At the r2SCAN+rVV10 level, a P4/nmm PbBrF(001)/F-43m HfPdSn(100) stack shows an ideal work of separation (W_sep) of 0.48 J/m2, a shortest interatomic distance across the interface of 2.70 Å and an interface dipole barrier of 0.28 eV.

At the r2SCAN+rVV10 level, a P-4m2 AlGaAs2(100) [zincblende (110)]/Pm-3m BaZrO3(100) stack shows an ideal work of separation (W_sep) of 1.03 J/m2, a shortest interatomic distance across the interface of 1.79 Å and an interface dipole barrier of 1.92 eV.

According to r2SCAN+rVV10, a R3m KBrO3(11-20)/R-3c Al6Ge5(10-11) stack has an ideal work of separation (W_sep) of 2.53 J/m2, a shortest interatomic distance across the interface of 1.70 Å and an interface dipole barrier of -0.72 eV.

At the r2SCAN+rVV10 level, P63/mmc TaS2(0001) on P4/ncc Sr3SiO5(101) (remark: this method failed a lab check: work of separation) shows an ideal work of separation (W_sep) of 0.91 J/m2.

According to r2SCAN+rVV10, a P42/mnm MgF2(101)/R-3m Sr3P2O8(0001) stack has an ideal work of separation (W_sep) of 0.58 J/m2, a shortest interatomic distance across the interface of 2.55 Å and an interface dipole barrier of 0.54 eV.

At the r2SCAN+rVV10 level, Fd-3m LaNi2(100) on P42/nmc ZrO2(001) (remark: this method failed a lab check: work of separation) shows an ideal work of separation (W_sep) of 1.92 J/m2.

At the r2SCAN+rVV10 level, a P42/mnm CrO2(100)/C2/m NbSb2(20-1) stack shows an ideal work of separation (W_sep) of 1.78 J/m2, a shortest interatomic distance across the interface of 1.85 Å and a contact potential difference Φ(film) − Φ(substrate) of 1.73 eV.

At the r2SCAN+rVV10 level, P21/m TaS3(10-2) on P63/mmc Al5C3N(0001) (remark: this method failed a lab check: work of separation) shows an ideal work of separation (W_sep) of 0.37 J/m2.

According to r2SCAN+rVV10, the Li(110)–caesium chloride-structured RuSi(110) interface has a separation work of 2.06 J/m2, a work of adhesion (capped at twice the metal surface energy) of 1.10 J/m2, a Young–Dupré contact angle of 0 deg and an interface distance d_int of 2.21 Å.

At the r2SCAN+rVV10 level, a Fm-3m ThGe(100)/Pm-3n Nb3Te(100) stack shows an ideal work of separation (W_sep) of 2.46 J/m2, a shortest interatomic distance across the interface of 2.48 Å and a contact potential difference Φ(film) − Φ(substrate) of 0.05 eV.

At the r2SCAN+rVV10 level, a P63/m Si3N4(0001)/Fm-3m CeO2(111) stack shows an ideal work of separation (W_sep) of 3.10 J/m2, a shortest interatomic distance across the interface of 1.66 Å and an interface dipole barrier of 1.57 eV.

According to r2SCAN+rVV10, a P-4m2 InGaP2(100) [zincblende (110)]/P63cm GdInO3(11-20) stack has an ideal work of separation (W_sep) of 1.05 J/m2, a shortest interatomic distance across the interface of 1.90 Å and an interface dipole barrier of 0.87 eV.

At the r2SCAN+rVV10 level, P63/mcm Y5Si3(10-10) on Cmcm BaPd(010) shows an ideal work of separation (W_sep) of 1.28 J/m2, a shortest interatomic distance across the interface of 2.83 Å and a contact potential difference Φ(film) − Φ(substrate) of 0.85 eV.

According to r2SCAN+rVV10, a P-4m2 AlInAs2(100) [zincblende (110)]/P2/c ScNbO4(110) stack has an ideal work of separation (W_sep) of 1.02 J/m2, a shortest interatomic distance across the interface of 1.79 Å and an interface dipole barrier of 0.86 eV.

At the r2SCAN+rVV10 level, the K(110)–ZrO2(110) (polar orthorhombic hafnia type) interface (remark: this method failed a lab check: a work of adhesion's change between two substrates) shows a separation work of 0.71 J/m2, a work of adhesion (capped at twice the metal surface energy) of 0.26 J/m2 and a Young–Dupré contact angle of 0 deg.

At the r2SCAN+rVV10 level, a P42/nmc ZrO2(100)/Pnma ScAlO3(001) stack shows an ideal work of separation (W_sep) of 2.15 J/m2, a shortest interatomic distance across the interface of 2.04 Å and an interface dipole barrier of -0.92 eV.

At the r2SCAN+rVV10 level, a F-43m BeTe(110)/I-42d ZnSnAs2(110) stack, fit 4 shows an ideal work of adhesion of 0.53 J/m2, a shortest interatomic distance across the interface of 2.19 Å and an interface dipole potential step of -0.12 eV.

According to r2SCAN+rVV10, a Cmcm SrSn(111)/P-4m2 Ga2AsP(100) [zincblende (110)] stack (remark: this method failed a lab check: work of separation) has an ideal work of separation (W_sep) of 1.12 J/m2.

According to r2SCAN+rVV10, F-43m ScNiBi(110) on Fm-3m K2S(110) has an ideal work of separation (W_sep) of 0.87 J/m2, a shortest interatomic distance across the interface of 2.26 Å and an interface dipole barrier of 2.63 eV.

At the r2SCAN+rVV10 level, a Fddd TiSi2(111)/Ia-3 La2O3(110) stack (remark: this method failed a lab check: work of separation) shows an ideal work of separation (W_sep) of 1.05 J/m2.

According to r2SCAN+rVV10, Fm-3m Rb2Se(111) on Cmcm BaPdS2(110) has an ideal work of separation (W_sep) of 0.37 J/m2, a shortest interatomic distance across the interface of 3.11 Å and an interface dipole barrier of -0.91 eV.

According to r2SCAN+rVV10, the Ni(001)–rutile-structured RuO2(101) interface has a separation work of 2.97 J/m2, a work of adhesion (capped at twice the metal surface energy) of 2.97 J/m2, a Young–Dupré contact angle of 89 deg and an interface distance d_int of 1.40 Å.

According to r2SCAN+rVV10, a Fm-3m NbN(100)/F-43m CdSe(100) stack (remark: this method failed a lab check: work of separation) has an ideal work of separation (W_sep) of 0.90 J/m2.

According to r2SCAN+rVV10, an I4/mmm HfH2(101)/F-43m InAs(110) stack (remark: this method failed a lab check: work of separation) has an ideal work of separation (W_sep) of 1.26 J/m2.

According to r2SCAN+rVV10, a P-3m1 TiS2(0001)/Fm-3m CsH(111) stack has an ideal work of separation (W_sep) of 0.44 J/m2, a shortest interatomic distance across the interface of 3.46 Å and an interface dipole barrier of 3.86 eV.

According to r2SCAN+rVV10, P312 SrGeTeO6(11-22) on P-3m1 Ge2Sb2Te5(0001) has an ideal work of separation (W_sep) of 0.31 J/m2, a shortest interatomic distance across the interface of 3.03 Å and an interface dipole barrier of 0.51 eV.

At the r2SCAN+rVV10 level, a Pnnm PtGe2(110)/P-3m1 TiSe2(0001) stack shows an ideal work of separation (W_sep) of 0.53 J/m2, a shortest interatomic distance across the interface of 2.50 Å and a contact potential difference Φ(film) − Φ(substrate) of -0.92 eV.

According to r2SCAN+rVV10, a P6/mmm SrPd5(10-10)/P-62m TaN(10-10) stack has an ideal work of separation (W_sep) of 4.14 J/m2, a shortest interatomic distance across the interface of 2.09 Å and a contact potential difference Φ(film) − Φ(substrate) of 0.68 eV.

According to r2SCAN+rVV10, the AgMg(110)–B-terminated aluminium diboride-structured ScB2(11−21) interface has a separation work of 2.74 J/m2, a work of adhesion (capped at twice the metal surface energy) of 2.18 J/m2, a Young–Dupré contact angle of 0 deg and an interface distance d_int of 1.60 Å.

At the r2SCAN+rVV10 level, P6/mmm SrPd5(0001) on P63/mmc Na3Sb(0001) (remark: this method failed a lab check: work of separation) shows an ideal work of separation (W_sep) of 2.07 J/m2.

According to r2SCAN+rVV10, Pb(111) on PdSi(111) (MnP structure) has a separation work of 1.39 J/m2, a work of adhesion (capped at twice the metal surface energy) of 0.93 J/m2, a Young–Dupré contact angle of 0 deg and an interface distance d_int of 1.89 Å.

According to r2SCAN+rVV10, a Fm-3m ThN(110)/R3c BaB2O4(11-20) stack (remark: this method failed a lab check: work of separation) has an ideal work of separation (W_sep) of 1.02 J/m2.